Calculated properties

## Ge2VSbTe5 (space group P3m1)
SCAN results
net magnetic moment μ: 0.24 μB/atom

## K2TaNbO6 (space group Pm)
PBEsol results
unit cell dimension a: 4.006 Å
unit cell dimension b: 3.980 Å
lattice constant c: 7.996 Å
crystallographic density D_x: 5.837 g/cm3
average nearest-neighbor distance: 2.106 Å
lattice angle β of the conventional cell: 90.05 deg